DFT results

When Ti2InS (R-3m) is calculated with PBEsol+DMFT, the maximum dynamically screened moment of a d shell in the paramagnetic state is 0.204 Bohr magnetons and the max. instantaneous d moment is 1.676 Bohr magnetons.

We ran HISS on Sc10Sb3As5Se2 (Pm) and found that its cell volume per atom is 21.8 Å3/atom.

When Sn substituting for Cu (site 3 of 3) in eta2-AlCu (C2/m) (1 in 15) is calculated with PET-MAD-S 1.6 (machine-learned potential), the energy of substitution is 2.50 eV.

We ran DFT-r2SCAN on P_{N} in ZnAl2GeN4 (I-42m) (1 in 20) and found that its calculated largest gap near EF is 2.578 eV and its calculated electronic gap between occupied and empty levels is 2.578 eV.

When ZrTiCoGe (Pmc2_1) is calculated with MS-B86bl (remark: doubtful: it includes the strain energy of another functional's geometry), the formation enthalpy is -0.56 eV per atom.

When a sheet of ScOCl (Pmmn) (2 layers) is calculated with HISS (remark: doubtful), the harmonic mean of the directional hole effective masses is 1.708 m₀.

When Pt_{Ta} (site 3 of 3) in 4Ha-TaSe2 (6.25% Pt) is calculated with optPBE-vdW (remark: doubtful: the cells may differ in a second way, such as a distortion that only some of them made, so their differences needn't come from the stated change), the density of states N(E) averaged over approximately EF ± 0.4 eV is 0.565 states/eV per atom.

We ran DFT-r2SCAN on a neutral As vacancy (site 2 of 3) in InGa4As5 (I-4m2) (30-atom cell) and found that its mean outward NN displacement Δr around the defect is -0.167 Å and its maximum host-atom displacement is 0.951 Å.

We ran PET-OMat-S (machine-learned potential) on Hf_{Ti} (11-fold site) in TiMnGe (Ima2) (1 in 12) and found that its energy of substitution is 0.12 eV.

When LaYAgCu (P4mm) is calculated with DFT-r2SCAN, the cell length a is 3.604 Å, the cell parameter along the c axis is 7.394 Å, the calculated density is 6.903 g/cm^3, the mean nearest-neighbour (NN) spacing is 3.062 Å and the shortest interatomic distance is 2.976 Å.

When the (001) SrAg2Te2 surface (C2/c) (10.1 Å film) is calculated with HISS, the EA is 2.79 eV.

When the (010) SiGe2N4 surface (P2_1/m) (7.6 Å film) is calculated with SCAN, the EA is 4.91 eV.

We ran DFT-r2SCAN on Sr2Ca2Bi2S (Fmmm) and found that its harmonic mean of the directional hole effective masses is 0.280 m₀.

We ran MACE-MPA-0 (machine-learned potential) on Mn3FeBC3 (Pm) and found that its formation enthalpy is 0.04 eV per atom.

When the (110) FeZn surface (P4/mmm) (5.4 Å film) is calculated with DFT-PBEsol, the work function Φ is 4.46 eV.

When Ta8Pb (I4/mmm) is calculated with OFR2 (remark: doubtful: the cell's symmetry or starting geometry may have kept it from a lower structure), the density of states N(E) averaged over approximately EF ± 0.4 eV is 0.948 states/eV per atom.